Within r²SCAN+rVV10, the ScZr<sub>2</sub>Po<sub>4</sub>Te<sub>2</sub>(001) surface (#10) is found to have a surface energy of 0.18 J/m2.